According to DFT-r2SCAN, InMg₃Sc₄ (space group R3̄m) has a unscreened plasma energy of free electrons of 2.95 eV, a lowest plasmon of 12.20 eV, a plasmonic quality −ε1/ε2 at 633 nm of 0.21, a sunlight absorbed by an opaque piece of 44 %, a daylight through a 10 nm film of 28 % and a width of hyperbolic range of 0.00 eV.
According to DFT-r2SCAN, Al₄Au₃CuLa₂ (space group P4̄m2) has an electrons per atom (filled shells, Au 5d) of 9.5, a band centre from the Fermi level (filled shells, Au 5d) of -5.47 eV, an electrons per atom (filled shells, Al 3p) of 2.3 and a band centre from the Fermi level (filled shells, Al 3p) of -2.82 eV.
According to r2SCAN+U, Cl₆LiMoNa (space group P3̄1c) has an electrons per atom (filled shells, Mo 4d) of 4.4, an electrons per atom (filled shells, Cl 3p) of 5.5 and a band centre from the valence band top (filled shells, Cl 3p) of -2.13 eV.
At the DFT-r2SCAN level, AgP₂S₆V (space group P2/c) shows a mean spins with what they induce (V) of 1.79 μB.
According to DFT-r2SCAN, NOSc₂ (space group C2/c) has an interband ε2 (0.5 eV) of 18, an interband ε2 (0.75 eV) of 14, an interband ε2 (1 eV) of 4.5, an interband ε2 (1.25 eV) of 2.0, an interband ε2 (1.5 eV) of 1.2 and an interband ε2 (2 eV) of 0.74.
According to r2SCAN+rVV10, AgCl₆LiNp (space group P3̄1c) has a volume of 24.4 Å³ per atom.
According to DFT-r2SCAN, LaAsS (space group Pnma) has a hole mass (along a) of 0.21 m_e, a hole mass (along b) of 0.70 m_e and a hole mass (along c) of 16 m_e.
At the r2SCAN+rVV10 level, C₄H₈Br₂CdO₄Pb₂ (space group P1̄) shows a nearest neighbours (H–C) of 1.10 Å, a nearest neighbours (C–O) of 1.42 Å, a nearest neighbours (Cd–O) of 2.28 Å, a nearest neighbours (Pb–O) of 2.33 Å and a nearest neighbours (Cd–Br) of 2.64 Å.
According to DFT-HSE06, SiCl₄ (silicon tetrachloride) (space group P2₁/c) has a calculated band gap of 7.09 eV.
At the DFT-r2SCAN level, TiAu2Zn (space group Fm-3m) shows an absorption of a small sphere in water (400 to 700 nm) of 14 μm²/μm³ and an absorption of a small sphere in water (700 to 1350 nm) of 7.6 μm²/μm³.
At the DFT-r2SCAN level, MgPt₆Ru (space group C2/m) shows a site moments (Ru) of 1.60 μB.
According to DFT-r2SCAN, Ba₃LiO₆Rh (space group C2/c) has an other spins edge below the valence band top of 0.33 eV and an other spins edge above the conduction band bottom of 2.52 eV.
At the DFT-r2SCAN level, AsLaRh (space group P6₃/mmc) shows a shear modulus of 27.1 GPa, a Young's modulus of 75.0 GPa, a Poisson ratio of 0.39, a density of 7.96 g/cm³, a hydrostatic bulk modulus of 105 GPa and a universal anisotropy index of 1.1.
According to DFT-r2SCAN, O₅PPt (space group C2/c) has a plasma frequency of 1.54 eV, a rms Fermi velocity of 2.27 ×10⁵ m/s, a resistivity times mean free path of 55.5 ×10⁻¹⁶ Ω m², a lowest plasma frequency of 0.60 eV, a highest plasma frequency of 2.51 eV and a resistivity times mean free path along best axis of 23.2 ×10⁻¹⁶ Ω m².
According to GW (G0W0 from r2SCAN), Li₈O₆Ta (space group P1̄) has a calculated band gap of 2.43 eV.
According to DFT-r2SCAN, BaGa₂NiZn (space group P4/mmm) has an elastic constant (C11) of 156 GPa, an elastic constant (C12) of 21.8 GPa, an elastic constant (C13) of 19.5 GPa, an elastic constant (C33) of 147 GPa, an elastic constant (C44) of 24.7 GPa and an elastic constant (C66) of 27.4 GPa.
At the r2SCAN+U level, F₅FrNiOTi (space group Imma) shows a hole mass (along b) of 2.2 m_e and a hole mass (along a) of 8.5 m_e.
At the DFT-r2SCAN level, recoil-free γ-ray resonance absorption by iridium-193 in Ir₆O₁₈Sr₅ (space group Im3̄) shows an isomer shift against Ir metal (Ir) of -0.69 mm/s.
According to DFT-r2SCAN, Ga₅InPd (space group P4/mmm) has a volume of 19.1 Å³ per atom.
According to DFT-r2SCAN, Ca4CuIn3 (space group P4/mmm) has a plasma frequency of 5.35 eV, a rms Fermi velocity of 7.56 ×10⁵ m/s, a resistivity times mean free path of 14.5 ×10⁻¹⁶ Ω m², a lowest plasma frequency of 4.69 eV, a highest plasma frequency of 5.65 eV and a resistivity times mean free path along best axis of 12.8 ×10⁻¹⁶ Ω m².
According to DFT-r2SCAN, MoNi₃Pt (space group P1̄) has a nearest neighbours (Mo–Mo) of 2.48 Å, a nearest neighbours (Ni–Ni) of 2.52 Å and a nearest neighbours (Ni–Pt) of 2.53 Å.
According to DFT-r2SCAN, CuPd₆Sn (space group P4/mmm) has a colour CIELAB (L*) of 83, a colour CIELAB (a*) of -1, a colour CIELAB (b*) of 5 and a colour CIELAB (C*) of 5.
According to DFT-r2SCAN, Bi₂Pd₆Te (space group Immm) has a states at the Fermi level per eV per atom of its element (Pd 4d) of 0.32, a states at the Fermi level per eV per atom of its element (Bi 6s) of 0.047, a states at the Fermi level per eV per atom of its element (Bi 6p) of 0.49, a states at the Fermi level per eV per atom of its element (Te 5s) of 0.048 and a states at the Fermi level per eV per atom of its element (Te 5p) of 0.47.
According to DFT-r2SCAN, CaGe₃Pt₄Sr₂ (space group P4̄m2) has a colour CIELAB (L*) of 73, a colour CIELAB (a*) of -1, a colour CIELAB (b*) of 8 and a colour CIELAB (C*) of 8.
At the DFT-r2SCAN level, MnRuZr₂ (space group P4/mmm) shows a volume of 17.6 Å³ per atom.
At the r2SCAN+U level, F₆FeV (space group R3̄) shows an elastic constant (C15) of 0.1 GPa.
At the r2SCAN+rVV10 shifted to the HSE06 gap level, Al₂S₆SnSr (space group C2/c) shows a refractive index at 589 nm (along b) of 2.55, a refractive index at 589 nm (at 36° from a) of 2.62 and a refractive index at 589 nm (at 19° from c) of 2.80.
According to DFT-r2SCAN, BiS₂Zr (space group R3̄m) has a nearest neighbours (Zr–S) of 2.58 Å and a nearest neighbours (Bi–S) of 2.86 Å.
At the r2SCAN+rVV10 level, Ba3AsN (space group Pm-3m) shows a nearest neighbours (Ba–N) of 2.69 Å and a nearest neighbours (Ba–As) of 3.81 Å.
At the DFT-r2SCAN level, Cr₂S₄Ti (space group Cm) shows a largest spin moment within a sphere of 3.19 μB.
At the DFT-r2SCAN level, RhY₃Zn₈ (space group R3m) shows a permittivity at 633 nm (ε1) of -0.96 and a permittivity at 633 nm (ε2) of 21.
At the DFT-r2SCAN level, AgAu₂Ca (space group Pmmn) shows a colour CIELAB (L*) of 90, a colour CIELAB (a*) of -2, a colour CIELAB (b*) of 6 and a colour CIELAB (C*) of 7.